Simulation summary

r2SCAN+rVV10 run on clean α-Al₂O₃(11̄02), surface Al atom (bonded to 5 O, and to O of the adsorbate; 0.2 Å below the adsorbate-free surface's top heavy atom) beside intact adsorbed MeOH, adsorbed at a surface density of 0.82 × 10¹⁴ per cm² finished: shortest bond length Al-O = 1.79 Å, longest bond length Al-O = 2.03 Å, bond length Al-O (to the adsorbate) = 1.91 Å